crystal  symmetry  system  functional  remark  result  measured
NaAgTlPO4  I-4  -  HLE17  doubtful  orientationally averaged effective hole mass (harmonic average) 1.848 m₀  -
trigonal RbMgCrCl6  P312, no. 149  -  HSE06  -  calculated bandgap 4.17 eV  -
cubic Rb2LiAlH6  Fm-3m, no. 225  -  HSE12  -  calculated min. direct gap 4.141 eV; orientationally averaged effective hole mass (harmonic average) 0.649 m₀  -
PdTiNi2Ge2  P-6m2  on the lattice of PdCoNi2Ge2  r2SCAN  -  DOS within ~0.2 eV of E_F 0.620 states/eV per atom  -
tetragonal CsCuF4  P4/mmm, no. 123  -  MS-PBEl  -  DOS within ~0.2 eV of E_F 0.230 states/eV per atom  -
trigonal ordered SnS0.2SeTe0.8  P3m1, no. 156  -  HSE06+D3(BJ)  -  DOS within ~0.4 eV of E_F 0.149 states/eV per atom  -
rhombohedral TiTaCr2C4  R-3m, no. 166  -  r2SCAN  doubtful: a missing or small moment may come from starting with too little spin, or none  DOS within ~0.2 eV of E_F 0.701 states/eV per atom  -
orthorhombic La3Pd4Cu4  Immm, no. 71  +1.5% [100] uniaxial strain  WC  -  DOS within ~0.4 eV of E_F 0.453 states/eV per atom  -
orthorhombic CoRhAg14  Cmmm, no. 65  -  HSE06  -  magnetic moment 0.13 μB/atom  -
keatite (SiO2)  P4_32_12, no. 96  -  HSE06+BSE  -  ground-state direct-exciton binding energy 1.277 eV; BSE refractive index at 589 nm 1.554  SiO2 (amorphous): refractive index 1.46 (glass); SiO2 (α-quartz, P3121): exciton binding energy 0.6 eV (single crystal, approximate, absorption edge minus first exciton peak)
trigonal BaY2Se3  P-3m1, no. 164  P-3m1-ordered  LDA  -  calculated bandgap 0.00 eV  -
monoclinic CaMgAl2O5  Cm, no. 8  -  PBEsol  -  ρ 3.447 g/cm³; nearest-neighbor distance averaged over all atoms 1.880 Å; a-axis length 7.427 Å; cell parameter along the b axis 13.77 Å; unit cell dimension c 5.217 Å; conventional unit-cell parameter β 134.2 °  -
CoPdAu2In  P3m1  -  HISS  -  magnetic moment 0.00 μB/atom  -
TeO2  P-421m  -  SevenNet-l3i5+D3(BJ) (machine-learned potential)  doubtful: it relaxed to a cell whose proportions differ from the given one's by over 8%  enthalpy of formation -1.06 eV per atom  TeO2 (P41212): formation enthalpy -323.6 kJ/mol (298 K)
RbErS2  R-3m  at 2 GPa  SOGGA  -  maximum site-projected spin moment 2.723 μ_B  -
triclinic C9H5N  P-1, no. 2  -  r2SCAN+D3(BJ)  doubtful  orientationally averaged effective hole mass (harmonic average) 3.197 m₀  -
SrCaNI  R3m  -  DD-PBE0  -  calculated min. direct gap 3.357 eV  -
orthorhombic TaNiSi3  Cmmm, no. 65  lattice parameters set to HfNiSi3 values  r2SCAN+rVV10  -  DOS within ~0.2 eV of E_F 0.458 states/eV per atom  -
trigonal InGa3N3Sb  P3m1, no. 156  -  PBEsol  -  enthalpy of formation -0.13 eV per atom  -
monoclinic Pb3Be3S2Se4  Cm, no. 8  -0.75% [010] uniaxial strain  PET-OMAD-S (machine-learned potential)  -  cell volume per atom 24.1 Å³/atom  -
orthorhombic Pt4Ni2Pd3  Immm, no. 71  -  PBEsol  -  DOS within ~0.2 eV of E_F 1.617 states/eV per atom; spin polarisation of the electronic states near the Fermi level -46.28 %; maximum site-projected spin moment 0.822 μ_B  -
tetragonal Gd2CuO4  I4/mmm, no. 139  -  PBEsol+DMFT  -  largest paramagnetic-state d-shell local moment at long times 0.203 μ_B; max. d-shell μ_inst 0.783 μ_B; mass enhancement m*/m 1.872  -
rhombohedral ordered GeSe0.5Te0.5  R3m, no. 160  55% unlike-species pairs, R3m ordering  r2SCAN+rVV10  -  enthalpy of formation -0.06 eV per atom  -
Mn3Pt2Fe3  R-3m  at 4.5 GPa  PBEsol  not the ground state  relative volume change -2.201 %  -